crystal  symmetry  functional  result
Zn₇Ni₅Y  Imm2, no. 44  DFT-r2SCAN  elastic stiffness C44 30.3 GPa; elastic stiffness C55 40.6 GPa; elastic stiffness C66 56.9 GPa
AuBi₃Se₂  P-3m1, no. 164  r2SCAN+rVV10  average net Bader charge per Bi atom 0.75 e; average net Bader charge per Au atom -0.77 e; average net Bader charge per Se atom -0.73 e
In₂Au₃Ag₂  C2/m, no. 12  DFT-r2SCAN  R(450 nm) 76 %; R(550 nm) 82 %; R(633 nm) 81 %; R(650 nm) 80 %
PdNa₃H₅  P4/mbm, no. 127  DFT-r2SCAN  ab-plane hole mass 0.87 mₑ; m*_h,∥c 2.2 mₑ
AlY₃N  Cmcm, no. 63  DFT-r2SCAN  principal component of the electric field gradient at the aluminum site 3.08 ×10²¹ V/m²; EFG asymmetry parameter η at the Al site 0.25; magnitude of C_Q(Al) 10.9 MHz; highest-frequency Al NQR line 3.23 MHz; principal component of the electric field gradient at the nitrogen site -0.21 ×10²¹ V/m²; EFG asymmetry parameter η at the N site 0.18
Mo₂VTi  F-43m, no. 216  DFT-r2SCAN  L* 80; a* value -1; b* (CIELAB color) 1; colour coordinate C* (CIELAB) 2
Fe2AuO  Ima2  DFT-r2SCAN  absolute value of the spin moment μ_S at the Fe site (SOC included) 3.15 Bohr magnetons; absolute value of the spin moment μ_S at the O site (SOC included) 0.21 Bohr magnetons; net μ_spin (SOC) 6.93 μB per formula unit
Ba₃BiB₃O₉  R-3, no. 148  DFT-r2SCAN  band gap pressure coefficient 1.9 meV/GPa; theoretical dE_g/d ln V -0.14 eV; theoretical dE_g^dir/d ln V -0.22 eV; bulk modulus −V(∂P/∂V) 73.0 GPa